When Hg2 Mg2 S2 Se1 Te1 (space group Cm) is calculated with hybrid DFT (HSE06), the E$_{mix}$ (ref. Hg$_{4}$S$_{2}$SeTe and Mg$_{4}$S$_{2}$SeTe, both Cm) is 12.79 meV per atom.